First-principles data

O hopping along Si⁰-Si³⁺-O at a thick Si(001)/SiO2 interface, model F (entry 7: Si-Si 2.35 Å, Si-O-Si 131°) was studied in PET-MAD (a learned potential), where its energy after the jump minus energy before equals 6.19 eV and its activation energy for migration equals 6.68 eV.
S hopping along Si²⁺-O-Si³⁺ at a Si(111)/SiO2 interface, model A (across 12: Si-O-Si 135°) was studied in PET-MAD (a learned potential), where its energy after the jump minus energy before equals 0.208 eV and its activation energy for migration equals 0.865 eV.